Computed values

PBEsol ΔSCF on r2SCAN+rVV10 geometries gives a C atom (in a molecule with no bond to the surface; bonded to 2 O and C) of intact adsorbed tBuCOOH on α-cristobalite SiO2 (101) with a trimethylsiloxy grafting density of 2.4 nm⁻² and a surface OH density of 2.4 nm⁻² (adsorbate coverage of 0.61 per nm²) (remark: not checked against measurements; one of several forms of this termination; at best metastable, as a reacted form is lower) a core-level C 1s binding-energy shift (relative to C bonded to 2 O and C in gaseous tBuCOOH) of -0.93 eV. HSE06 hybrid DFT predicts that a Mg-on-Ti substitution neighboring a vacant O site (Mg_Ti–Va_O) in rutile TiO2 (charge -1, spin 1/2, about C1 symmetry, nucleus: Ti with 6 O at 1.91 to 2.03 Å, 3.53 Å from the atom with the most spin, mean of 2 alike) (remark: hardly checked against measurements for such a metal; the orbital term is left out, and may be large) has an A_dip(⁴⁷Ti) (A∥ = A_iso + 2A_dip) of -0.36 MHz. RPBE ΔSCF on r2SCAN+rVV10 geometries predicts that a Cl atom (bonded to Si) of intact adsorbed Si(nPr)Cl3 on adsorbate-free W (110) facet (adsorbate coverage of 0.88 per nm²) (remark: its lab check passed, but had no case like this; at best metastable, as a reacted form is lower; a charge-transfer final state, so the main line may lie higher) has an E_B(Cl 2p3/2) (E_F = 0, calibrated to one experimental line) of 200.60 eV. GGA-PBEsol gives Ar randomly substituted for Mo in Mo [Im-3m] (concentration of 3.0 per 100 host sites) a Fermi-level DOS per atom of 0.59 states/(eV atom). HSE06 hybrid DFT predicts that a near-interface arsenic vacancy at the Al2O3/In0.5Ga0.5As(001) interface with cation termination (interface 1, upper (001) surface of In0.5Ga0.5As, cation-terminated, adjoining Al2O3: site 4.9 Å within In0.5Ga0.5As, bonded to 2 Ga + 2 In) (remark: one site in one model; this method missed its lab check) has an isotropic HFCC (69Ga) of the atom with the largest spin population, charge state -2 of 839.5 MHz. RPBE on r2SCAN geometries predicts that Mg in solid solution in RhAl [Pm-3m] (rich limits from the elemental reference phases or the onset of spontaneous vacancy formation, neglecting secondary compound phases) (remark: the same calculation in r2SCAN missed its lab check) has a Q (V_Al mechanism, equilibrium, Rh-rich, from the most stable site) of 2.03 eV and an equilibrium activation energy for diffusion by the Al vacancy mechanism, relative to its most stable site (Al-rich limit) of 3.62 eV. HSE06 hybrid DFT predicts that F on O's site in amorphous In-Zn oxide (In:Zn = 1:5) (Fermi level at the conduction band minimum, against ½F2 and ½O2) (remark: a learned potential made the glass; not checked against measurements) has a standard deviation of the defect formation energy across sites (q = +1) of 0.43 eV. r2SCAN ΔSCF on r2SCAN+rVV10 geometries predicts that a surface Ge atom (bonded to 3 Ge, and to N of the adsorbate; 0.6 Å below the adsorbate-free surface's top heavy atom) beside the adsorbed product of the step SiH(NMe2)3 → SiH(NMe2)2* + NMe2* on clean Ge(100)-p(2×2) with buckled dimers (adsorbate coverage of 0.78 per nm²) (remark: its lab check passed, but had no case like this; a 3p hole stands in for the 3d one; the product may have lower forms) has an E_B(Ge 3d5/2) (adsorbate-free surface E_vac = 0, calibrated to one experimental line) of 34.25 eV, a Ge 3d5/2 core-level shift with respect to the substrate line of 0.45 eV, a Ge 3d5/2 XPS shift due to initial-state effects, measured from the substrate's own peak of 0.33 eV and a final-state contribution to the Ge 3d5/2 core-level shift relative to the substrate peak of 0.12 eV. transition-state theory with Eckart tunneling on PBE0-D3(BJ)//ωB97X-D3(BJ) predicts that the gas-phase abstraction Ru(Me-amd)2(CO)2 + CH3 → Ru(CH3NC(CH3)NCH2)(Me-amd)(CO)2 + CH4 (Me-amd: N,N'-dimethylacetamidinate) (remark: not checked against measurements) has a log10(k_∞/cm³ molecule⁻¹ s⁻¹) at 100 °C of -15.0, a log10(k_∞/cm³ molecule⁻¹ s⁻¹) at 200 °C of -14.6, a log10(k_∞/cm³ molecule⁻¹ s⁻¹) at 300 °C of -14.4 and a log10(k_∞/cm³ molecule⁻¹ s⁻¹) at 400 °C of -14.2. PBEsol on r2SCAN geometries gives the recoil ejection of CuO from the surface of initially bare Cu(111), then modified (added O: 9.1 per nm²) (kick along the outward normal to the group CuO as a whole with ligands that it shared with its neighbours, which has 6 Cu-Cu, 1 Cu-O and 2 O-Cu bonds to the surface and whose Cu lies 0.75 Å below the highest atom, 0.66 nm² cell at 0 K) (remark: the same calculation in r2SCAN missed its lab check on differences between elements' cohesive energies) a ΔE for removal of neutral CuO to infinity (all atoms frozen) of 7.81 eV. RPBE//r2SCAN+rVV10 predicts that the reaction Pt(MeCp)Me3 → Pt(MeCp)Me2* + Me* (dissociative adsorption) on bare Al(111) (1.10 nm² cell) (remark: not checked against measurements) has a reactant adsorption energy (negative if bound) of 0.50 eV and a reaction energy relative to the separated reactants, product at the best site found of -0.24 eV. DD-RSH-CAM gives Sr on Zr's site in HfZrO4 [P-1] (an ordered alloy) (remark: a further charge may be stable) a highest stable charge state of 1 e and a lowest stable defect charge state of -2 e. B3LYP-D4/C-PCM gives H3PO4-mediated Si–O bond scission in the SiO2 model cluster Si(OH)2F-OSi(OH)3 in water (no added explicit water, 1 mol L⁻¹ etchant, associative reaction path) (remark: this method missed its lab check) a Gibbs free energy at 25 °C of the upper point relative to the lower point (points taken from the ωB97M-V barrier) of 62.4 kJ/mol. r2SCAN+rVV10 predicts that Ti-for-W substitution in a suspended 2H Janus WSSe monolayer (remark: such values missed their lab check) has an acceptor ionization energy (0/-1) of 0.69 eV, an E_CBM - E(0/-1) of 1.16 eV, a position of the 0/-1 defect transition level relative to E_vac of -4.97 eV, an E(-1/-2) - E_VBM of 1.69 eV, an E_CBM - E(-1/-2) of 0.16 eV and a position of the -1/-2 defect transition level relative to E_vac of -3.98 eV. GGA-PBEsol gives a coherent periodic TiO2/SiO2 multilayer in the anatase structure with (100)-oriented layers (2/2 superlattice, fully relaxed, space group P2/m, axes of the ideal anatase cell) (remark: not checked against measurements) a length of lattice vector a of 3.562 Å, a cell parameter along the b axis of 3.616 Å, a c-axis length of 9.884 Å, a cell volume per formula unit of 31.79 Å^3 and a largest departure of a unit-cell angle from 90° of 2.6 deg. r2SCAN+rVV10 gives a shorted Hf0.5Zr0.5O2-based FeCAP (Pca21 phase, (111) orientation) with Ir(111) electrodes (6 cation planes thick, ordered alloy, fcc Ir strained to fit the film, abrupt single-domain model, polarization counted from cubic fluorite, with 1/2 O removed and 1/2 N added for each outermost cation at its top interface, polarized away from the top interface) (remark: not checked against measurements) an electric field across the film thickness (negative when opposing the polarisation) of 2.0 MV/cm. r2SCAN meta-GGA gives F on S's site next to Re on Mo's site in 2H-MoS2 [P63/mmc] (2H polytype, at the measured lattice, charge 0, atom: Mo with 1 F at 2.14 Å and 5 S at 2.39 to 2.41 Å, 2.1 Å from the defect) a ground-state Bader charge of Mo of 1.37 e and a Δq_Bader(Mo) relative to the pristine bulk of 0.11 e. r2SCAN on HSE06 geometries gives a vanadium-on-Zr substitution in m-ZrO2 (charge 0, spin 1/2, about C1 symmetry, nucleus: V with 6 O at 1.76 to 2.35 Å, part of the defect and with the most spin) (remark: transition-metal guests' couplings missed their lab check; the orbital term is left out, and may be large) an isotropic ⁵¹V hyperfine coupling constant of -97.5 MHz and a ⁵¹V anisotropic hyperfine coupling constant b (A_∥ = A_iso + 2b) of -99.8 MHz. RPBE-D3//r2SCAN+rVV10 predicts that ClF3 adsorbed on hydroxylated wurtzite ZnO(0001), with 5.6 bridging OH per nm² (coverage 0.92 per nm², intact) (remark: not checked against measurements; partly dissociated, with a bond stretched by over 18%; the slab has an unscreened polarization field; at best metastable, as a reacted form is lower in r2SCAN+rVV10; a bond of the surface opens) has an adsorption energy E_ads (negative = exothermic) of -1.87 eV. HSE06 + one-dimensional multiphonon theory gives Ti on Ga's site in CuAu-I ordered InGaAs2 [P-4m2] (net spin 0 μB at charge +1 and 1 μB at charge 0) (remark: other routes probably dominate; such values missed their lab check badly, and real capture can be far faster) a hole capture cross section by direct multiphonon emission at 150 K for the defect in charge state 0 of 1.1e-18 cm², a hole capture cross section by direct multiphonon emission at 450 K for the defect in charge state 0 of 4.4e-19 cm², a C_p (300 K, direct multiphonon capture, defect charge q = 0 before capture) of 1.1e-11 cm³/s and a local Arrhenius activation energy of the cross-section for capturing a hole at charge 0, near 300 K of -0.02 eV. r2SCAN on HSE06 geometries predicts that a B-on-Si substitution neighboring a vacant Si site (B_Si–Va_Si) in zinc-blende SiC (3C polytype, charge -1, spin 1, about Cs symmetry, nucleus: C with 3 Si at 1.84 Å, with the most spin) (remark: the ground state is unsure; may be spin-contaminated; in a test radical the isotropic part was over 25% off the all-electron value) has an isotropic HFCC for ¹³C of 79.3 MHz and an axial component b of the carbon-13 hyperfine tensor (A∥ = a + 2b) of 29.9 MHz. LAK on r2SCAN geometries gives an O atom (bonded to 3 Ga; 3.88 Å from the defect) at an O vacancy holding two H (charge 0; as two H on metals; the missing O was bonded to 1 In, 1 Ga and 1 Zn; nearest metals Ga at 1.8 Å, Zn at 1.9 Å, In at 2.2 Å, Ga at 3.2 Å and Ga at 3.5 Å) in non-crystalline In–Ga–Zn oxide with [In]:[Ga]:[Zn] = 3:2:1 (remark: such values missed their lab check; a learned potential made the glass) a ¹⁷O quadrupolar coupling constant C_Q of 5.88 MHz. BEEF-vdW on rev-vdW-DF2 geometries gives an ordered monolayer of the carboxylic acid C5H10O2 (R-COOH → RCOO* + H*, R = butyl, H* on a surface anion) on bare rutile GeO2(110) (remark: this kind of calculation missed its lab check; sensitive to the slab's thickness; at one density or more, protons moved, so the layer isn't quite the equation's product) a surface coverage that minimizes the energy per molecule (out of 2.8, 3.74 and 4.2) of 2.80 molecules/nm². LAK on r2SCAN geometries gives an In atom (bonded to 5 O; 3.57 Å from the defect) at interstitial H (charge -1; as a hydroxyl; nearest metals In at 2.7 Å, Zn at 2.7 Å, Zn at 2.7 Å, Ga at 2.9 Å and Zn at 3.0 Å) in non-crystalline In–Ga–Zn oxide with [In]:[Ga]:[Zn] = 2:1:2 (remark: such values missed their lab check, which had only other elements; a learned potential made the glass; metals trap two of the electrons, and in HSE06 such forms are almost never as stable as charge +1; includes a lasting rearrangement of the glass) a ¹¹⁵In quadrupole coupling C_Q (eQV_zz/h) of 101 MHz. transition-state theory on rev-vdW-DF2//r2SCAN+rVV10 predicts that the ligand transfer F* + AlH(CH3)2 → H* + AlF(CH3)2, which hands H to a top Hf atom (originally bonded to 6 F) on amorphous HfF4 (1.39 nm² surface cell) (remark: r2SCAN+rVV10 missed its lab check on barriers; a lower path may exist; one site of one small amorphous model; the barrier may be largely the molecule's release from another site; the products lie above the transition state) has a log10 of the pseudo-first-order rate constant in s⁻¹ per free site, from the gas at 1 Torr and 350 °C of 2.9, a log10 of the kinetic constant in s⁻¹ for the adsorbed molecule passing over the barrier at 150 °C of -1.1, a log10 of the kinetic constant in s⁻¹ for the adsorbed molecule passing over the barrier at 250 °C of 1.4 and a log10 of the kinetic constant in s⁻¹ for the adsorbed molecule passing over the barrier at 350 °C of 3.1. TASK gives interstitial C near the interface between nitrided SiO2 and the polar faces of 4H-SiC (0.6 Å into the amorphous SiO2 from interface 2, the C face, (000-1), of 4H-SiC against nitrided SiO2, bonded to 1 C + 3 Si at charge +2, bonded to 1 C + 2 Si at charge -4) (remark: one site in one model; includes a wider rearrangement of the stack; its rebonding leaves an atom further out short of a bond; the defect moves or rebonds away from this site; the same calculation in HSE06 missed its lab check) a defect effective U parameter centered on charge state -1 of 0.07 eV. r2SCAN molecular dynamics gives one impact of a neutral 5 eV F atom on clean TiN(100) (normal impact, line of incidence missing the top N by 1.08 Å and the Ti 0.2 Å below the top by 1.12 Å, substrate at 0 K, z measured downward from the highest host atom, z < 0 above) (remark: one trajectory, not a mean) a depth of the impinging particle after 50.8 fs of simulation time of -1.52 Å, a depth of the impinging particle after 62 fs of simulation time of -1.85 Å, a depth of the impinging particle after 86.3 fs of simulation time of -2.21 Å, a depth of the impinging particle after 122.5 fs of simulation time of -1.77 Å, a depth of the impinging particle after 228.9 fs of simulation time of -1.57 Å and a depth of the impinging particle after 304.7 fs of simulation time of -1.88 Å. r2SCAN on HSE06 geometries predicts that Nb on Hf's site next to a vacancy of O in monoclinic HfO2 [P21/c] (charge +2, spin 1/2, on the O site with 3 Hf at a mean 2.08 Å, about C1 symmetry, nucleus: Hf with 6 O at 2.02 to 2.21 Å, 3.47 Å from the atom with the most spin) (remark: hardly checked against measurements for such a metal; the isotropic part lacks core polarization) has a ¹⁷⁷Hf Fermi contact hyperfine interaction of 23.5 MHz and an axial part (A∥ − A_iso)/2 of the ¹⁷⁷Hf hyperfine tensor of 5.92 MHz. r2SCAN+rVV10 predicts that GaEt3 adsorbed on bare rutile SnO2(110) (coverage 0.78 per nm², reacted: split into GaC4H10 (on O) and C2H5 (on O), 1 Ga-C bond opened) (remark: not checked against measurements; electrons probably enter the slab's conduction band, so it's sensitive to the cell and method; depends on the slab's thickness; other products may be lower) has an energy of reactive adsorption from the gas phase, negative for exothermic adsorption of -3.57 eV. DD-PBE0 on HSE06 geometries gives Mn on Ga's site next to interstitial H in wurtzite GaN [P63mc] (charge 0, spin 5/2, about C3v symmetry, nucleus: Ga with 4 N at 1.90 to 1.96 Å, 3.28 Å from the atom with the most spin, mean of 6 alike) a ⁶⁹Ga nuclear quadrupole coupling eQV_zz/h of -9.96 MHz and an integrated spin magnetization in the atom's Voronoi volume of 0.011 electrons. r2SCAN with semicore states gives a Ga atom (bonded to 5 O at 1.88 to 2.04 Å) in amorphous In-Ga mixed oxide with a molar In-to-Ga ratio of 1:2 (defect-free, melt-quenched sample 8) (remark: such values missed their lab check; a learned potential made the glass) a ⁷¹Ga C_Q of -28.8 MHz. optB88-vdW//rev-vdW-DF2 predicts that HCOOH* → CHOH* + O* on Ru(0001) already carrying 5.9 × 10¹⁴ CH3/cm² (surface cell area 1.02 nm²) (remark: the same calculation in rev-vdW-DF2 missed its lab check on clean surfaces' barriers; an adsorbed state may be short-lived) has a reverse activation barrier from the separately adsorbed products of 1.09 eV.